Calculated properties

| Crystal | Symmetry | Case | Functional | Remark | Substitutional energy [eV] |
|---|---|---|---|---|---|
| Sc5P4O | I4 | La substituting for Sc (13-fold site), 1 in 15 | r²SCAN | - | 0.61 |
| In3AlAs2Sb2 | P3m1 | Se substituting for Sb (site 2 of 2), 1 in 8 | DFT-LDA | doubtful: it includes the strain energy of another functional's geometry | -0.43 |
| half-Heusler YbNiSb | - | aluminum substitutional on nickel, 1 out of 8 | GGA-PBEsol | doubtful | 0.54 |
| ordered In$_{0.75}$Al$_{0.25}$P$_{0.25}$As$_{0.75}$ | Pmm2 | gallium substitutional on aluminum, 1 out of 4 | GGA-PBEsol | - | 0.36 |
| ordered MoSSe$_{0.5}$Te$_{0.5}$ | P$\bar{6}$m2 | iodine substitutional on selenium, 1 out of 6 | rVV10 | - | 1.33 |
| BaNb$_{7}$O$_{9}$ | P4/mmm | vanadium substitutional on niobium (site 3 of 3), 1 out of 14 | r²SCAN | - | 0.26 |
| YPdGe$_{2}$ | C2/m | nickel substitutional on palladium, 1 out of 8 | HSE | doubtful: the cells may differ in a second way, such as a distortion that only some of them made, so their differences needn't come from the stated change | 0.42 |
| cubic antiperovskite Ba$_{3}$SnO | - | tellurium substitutional on tin, 1 out of 7 | PET-OMat-S (machine-learned potential) | - | -1.10 |
| SrMgCu$_{2}$Ga$_{2}$ | C2/m | indium substitutional on magnesium, 1 out of 4 | HSE | doubtful: it includes the strain energy of another functional's geometry | 0.44 |
| Ta2Nb3CN4 | P-6m2 | V substituting for Nb (site 2 of 2), 1 in 12 | r²SCAN+rVV10 | - | 0.46 |
| ZrAuZn$_{2}$ | F$\bar{4}$3m | nickel substitutional on zinc (next to 4 Au and 4 Zn), 1 out of 16 | BEEF-vdW | doubtful: it includes the strain energy of another functional's geometry | -0.20 |
| NaCl-type gallium nitride | - | bromine substitutional on nitrogen, 1 out of 27 | DFT-LDA | doubtful: it includes the strain energy of another functional's geometry | 4.25 |
| Ba$_{2}$CdS$_{3}$ | Pnma | calcium substitutional on barium (10-fold site), 1 out of 16 | r²SCAN+D3(BJ) | - | 0.75 |
| LaRh6Si4 | P-6m2 | As substituting for Si (8-fold site), 1 in 12 | HSE | - | 0.46 |
| stannite-type Cu$_{2}$ZnSiTe$_{4}$ | - | antimony substitutional on tellurium, 1 out of 16 | GGA-PBEsol | doubtful | 0.72 |
| Cu$_{2}$PS$_{4}$ | I$\bar{4}$2m | arsenic substitutional on phosphorus, 1 out of 8 | HSE | doubtful: it relaxed to a cell whose proportions differ from the given one's by over 8% | 1.07 |